DFT results

Task: estimate the HSE06 hybrid DFT result for Ga₃PAs₂ (space group I4̄m2).
Answer: theoretical electronic band gap 2.04 eV

Task: estimate the r2SCAN meta-GGA result for tetragonal PbTiO3 (space group P4mm) (+2.4% uniaxial strain along [100], other dimensions held).
Answer: theoretical electronic band gap 2.29 eV

Q: What does HSE06@PBE give for ordered Ga₀.₅Al₀.₅N (space group P3m1) (uniaxially strained by +1.5% along [11̄00])?
A: The theoretical electronic band gap is 4.11 eV.

Task: estimate the PBE0@PBE result for α-TeO₂ (space group P4₁2₁2).
Answer: theoretical electronic band gap 4.57 eV
Experimentally, TeO2 (P41212) has an optical gap of 3.75 eV (α).

Q: What does PBE+SOC give for MgGePBi (space group R3m)?
A: The theoretical electronic band gap is 0.00 eV.

Task: estimate the DFT-LDA result for ordered Ge₀.₂₅Sn₀.₇₅O (space group Cm).
Answer: theoretical electronic band gap 1.34 eV

Q: What does LAK give for stannite Cu₂ZnGeTe₄ ((001) biaxial strain, ε = +1%)?
A: The theoretical electronic band gap is 0.00 eV.

Task: estimate the r2SCAN meta-GGA result for RuTiCN (space group P6₃mc) (at 2 GPa).
Answer: theoretical electronic band gap 0.00 eV

Task: estimate the DFT (PBEsol) result for Sc₃Ga₂Al₃N₈ (scandium gallium aluminum nitride) (space group P3m1) (using the In₃Ga₂Al₃N₈ cell parameters).
Answer: theoretical electronic band gap 2.28 eV

Q: What does PBE+D3(BJ) give for Ge2S3Se (space group P3m1) (on the lattice of Sn2S3Se) (remark: doubtful: the gap is so narrow that the bands may be crossed or inverted)?
A: The theoretical electronic band gap is 0.11 eV.

Task: estimate the DFT-LDA result for ordered AlAs₀.₅Sb₀.₅ (space group P4̄m2) (using the Ga₂AsSb cell parameters).
Answer: theoretical electronic band gap 0.62 eV

Q: What does HSE06@PBE give for a freestanding sheet of ordered W₀.₅Mo₀.₅Te₂ (biaxial in-plane strain ε = +2%)?
A: The theoretical electronic band gap is 1.45 eV.

Task: estimate the DFT-LDA result for FeSe (iron selenide) (space group P4/nmm) (uniaxially strained by +3% along [110]) (remark: doubtful).
Answer: theoretical electronic band gap 0.00 eV

Task: estimate the HSE06@PBE result for Ca₂ZrHfO₆ (calcium zirconium hafnium oxide) (space group P4/mmm).
Answer: theoretical electronic band gap 5.30 eV

Task: estimate the DFT (PBEsol) result for Zn₂SiGeSb₄ (space group Pc) (remark: doubtful: the gap is so narrow that the bands may be crossed or inverted).
Answer: theoretical electronic band gap 0.03 eV

Task: estimate the DFT-LDA result for Pb₂HfSnO₆ (lead hafnium tin oxide) (space group P4/mmm).
Answer: theoretical electronic band gap 2.37 eV